DFT results

Ba5Bi2OS in P4/mmm / r²SCAN+rVV10 / hole effective mass in the ab plane: 0.22 m_e / hole eff. mass (c direction): 2.5 m_e